Calculated properties

(Nb$_2$O$_5$)$_{0.736}$(La$_2$O$_3$)$_{0.075}$(Ta$_2$O$_5$)$_{0.075}$(SiO$_2$)$_{0.113}$ glass
functional: r2SCAN+rVV10
remark: a learned potential made the glass
electronic contribution to the dielectric constant: 4.29
ε$_s$: 21.7

amorphous La40Sr35Zr17Hf8 oxide
functional: r2SCAN+rVV10
remark: a learned potential made the glass
electronic contribution to the dielectric constant: 3.93
ε$_s$: 21.0

(HfO$_2$)$_{0.59}$(SiO$_2$)$_{0.3}$(ZrO$_2$)$_{0.11}$ glass
functional: r2SCAN+rVV10
remark: a learned potential made the glass
electronic contribution to the dielectric constant: 3.69
ε$_s$: 13.8

(In$_2$O$_3$)$_{0.333}$(HfO$_2$)$_{0.36}$(SiO$_2$)$_{0.227}$(GeO$_2$)$_{0.08}$ glass
functional: r2SCAN+rVV10
remark: a learned potential made the glass
electronic contribution to the dielectric constant: 3.86
ε$_s$: 14.4

(SiO$_2$)$_{0.857}$(Al$_2$O$_3$)$_{0.143}$ glass
functional: r2SCAN+rVV10
remark: a learned potential made the glass
electronic contribution to the dielectric constant: 2.21
ε$_s$: 4.28

(ZrO$_2$)$_{0.454}$(HfO$_2$)$_{0.258}$(TiO$_2$)$_{0.258}$(Ta$_2$O$_5$)$_{0.031}$ glass
functional: r2SCAN+rVV10
remark: a learned potential made the glass
electronic contribution to the dielectric constant: 4.77
ε$_s$: 22.8

As$_{26}$Sb$_{40}$Se$_{34}$ glass (at.%)
functional: r2SCAN+rVV10
remark: a learned potential made the glass
electronic contribution to the dielectric constant: 16.4
ε$_s$: 35.1

amorphous Al78Zr22 oxide
functional: r2SCAN+rVV10
remark: a learned potential made the glass
electronic contribution to the dielectric constant: 3.29
ε$_s$: 12.9

(Al$_2$O$_3$)$_{0.418}$(SiO$_2$)$_{0.369}$(ZrO$_2$)$_{0.213}$ glass
functional: r2SCAN+rVV10
remark: a learned potential made the glass
electronic contribution to the dielectric constant: 2.93
ε$_s$: 8.68

amorphous Ge40S21Te21Se18
functional: r2SCAN+rVV10
remark: a learned potential made the glass
electronic contribution to the dielectric constant: 10.3
ε$_s$: 18.9

amorphous Si89Ca11 oxynitride with 52% N
functional: r2SCAN+rVV10
remark: a learned potential made the glass
electronic contribution to the dielectric constant: 3.24
ε$_s$: 7.46

(ZnO)$_{0.763}$(WO$_3$)$_{0.206}$(In$_2$O$_3$)$_{0.031}$ glass
functional: r2SCAN+rVV10
remark: a learned potential made the glass
electronic contribution to the dielectric constant: 3.92
ε$_s$: 13.5